DFT results

Calculations on Cu3Nb2O8 (No. 2) with r²SCAN+U yield a bulk modulus of 121 GPa.
With r2SCAN, we obtain for Sc2In2N3 (No. 164) (nonmagnetic calculation) an energy of formation of -1.22 eV per atom.
Calculations on IrSF (No. 169) with r²SCAN+rVV10 yield an energy of formation of -1.01 eV per atom.
Calculations on Ag4Cu5O10 (No. 12) with r2SCAN yield an energy of formation of -0.46 eV per atom.
With r2SCAN, we obtain for AuGaZrO4 (No. 129) a density of 6.48 g/cm³, an energy above competing phases of 247 meV/atom, a cohesive energy of 5.45 eV/atom and a states at Fermi level of 0.08 per eV per atom.
With r2SCAN, we obtain for Y3NiHfN5 (No. 2) an energy of formation of -1.60 eV per atom.
With r2SCAN, we obtain for ZnGa2GeP4 (No. 82) a bulk modulus of 86 GPa.
Calculations on WCuSi (No. 57) with r2SCAN yield an energy of formation of -0.10 eV per atom.
Calculations on LuFeC (No. 131) with r2SCAN yield an energy of formation of -0.27 eV per atom.
With r2SCAN, we obtain for Nb3N4 (C2/m) a volume of 11.5 Å³ per atom.
Calculations on Mo5NiP2 (No. 140) with r²SCAN+rVV10 yield a net moment of 0.00 μB per atom.
With r2SCAN, we obtain for the Zr3O (130) surface (No. 65) a surface energy of 1.91 J/m².
With r2SCAN, we obtain for Cs2NiO3 (Cmcm) a density of 5.37 g/cm³, an energy above competing phases of 107 meV/atom and a cohesive energy of 3.59 eV/atom.
With r2SCAN, we obtain for TaW2N5 (No. 156) a density of 13.02 g/cm³ and a cohesive energy of 6.52 eV/atom.
With r2SCAN, we obtain for LiZr6TiB16 (P6/mmm) an energy of formation of -0.92 eV per atom.
With r2SCAN, we obtain for Hf3ZrCrFeAl6 (R3m) a bulk modulus of 125 GPa.
Calculations on trirutile-type magnesium bismuthate with r2SCAN yield a shear modulus of 70 GPa and a Young's modulus of 181 GPa.
With r2SCAN, we obtain for W3Ge2 (No. 11) a volume of 18.8 Å³ per atom.
With r2SCAN, we obtain for Pd3InSi4 (Cm) a theoretical band gap of 0.00 eV.
Calculations on Zr2Mn3Fe (No. 40) with r2SCAN yield a net moment of 0.00 μB per atom.
Calculations on LaIrS3 (No. 62) with HSE06 with spin-orbit coupling yield an excess of the least direct gap over the band gap by HSE06 with spin-orbit coupling of 0.11 eV and a narrowing of HSE06's band gap by spin-orbit coupling of 0.00 eV.
Calculations on the manganese ferrite (110) surface (No. 91) with r²SCAN+U yield a surface energy of 1.10 J/m².
Calculations on YAu3P2 (C2/m) with r²SCAN+rVV10 yield a density of 8.98 g/cm³, a cohesive energy of 4.26 eV/atom and a states at Fermi level of 0.102 per eV per atom.
Calculations on Cs2PtAs2 (No. 63) with G0W0 with spin-orbit coupling yield a theoretical band gap of 1.57 eV.
Calculations on CoPd5Ge3 (No. 25) with r2SCAN yield an energy of formation of -0.41 eV per atom.
With r2SCAN, we obtain for Ba2Sm2MnFe3O11 (No. 1) (remark: 4f moments left out; the magnetic order is undecided) a largest atomic moment of 3.66 μB, a magnetisation of 0.19 T and a lead of parallel spins over the best other order of -220 meV per magnetic atom.
Calculations on Ru2IrO7 (No. 14) with r²SCAN+rVV10 yield a density of 8.04 g/cm³, an energy above competing phases of 7 meV/atom, a cohesive energy of 5.14 eV/atom and a states at Fermi level of 0.23 per eV per atom.
With r2SCAN, we obtain for LuGaO (C2/c) a density of 9.04 g/cm³, an energy above competing phases of 72 meV/atom, a cohesive energy of 5.63 eV/atom and a states at Fermi level of 0.12 per eV per atom.
Calculations on ScCr2Co (No. 51) with r2SCAN yield a net moment of 0.06 μB per atom.
With r²SCAN+DMFT at 600 K with a fixed double counting, paramagnetic, we obtain for TiTa2NbFe8Sn4 (No. 123) (double counting: fixed, bands: r2scan, kelvin: 600) a paramagnet's gap by DMFT of 0.0 eV, a paramagnet's largest lasting local moment along one axis by DMFT of 0.71 μB and a largest instantaneous local moment along one axis by DMFT of 1.79 μB.
With r2SCAN, we obtain for Ag2CrSi (No. 99) a net moment of 0.06 μB per atom.
With r2SCAN, we obtain for yttrium orthoferrite (No. 185) a bulk modulus of 168 GPa.